Calculated properties

compound  symmetry  theory  result
Ba3N6O6SrW3Zr  Cc  r2SCAN+rVV10  ΔHf -2.08 eV/atom
AgHg2AlTe4  I-42m  r2SCAN meta-GGA  net magnetization 0.00 μB per atom
Fe2Rh3Al  P-3m1  r2SCAN meta-GGA  net magnetization 1.49 μB per atom
Al2NY6  Fm-3m  r2SCAN meta-GGA  shear elastic modulus 45 GPa; elastic modulus (E) 109 GPa